DFT results

formula	symmetry	system	functional	result
TlCuHfS3	Cmcm	-	DFT-r2SCAN	volumetric mass density 7.01 g/cm³; energy above the convex hull of competing phases -66 meV atom⁻¹; cohesive energy of the solid 4.71 eV per atom
Sn20Te9S30Cl20	P1	gap: HSE06, wavelength: 193, period: 100, width: 30, height: 150	r2SCAN+rVV10 with the gap of HSE06, with independent particles	refractive index n of the film at 193 nm 2.25; film k at 193 nm 1.56